Computed values

## ordered Sr<sub>2</sub>Cd<sub>0.5</sub>Zn<sub>0.5</sub> (P4/mmm)
r²SCAN results
states at the Fermi level: 0.53 per eV per atom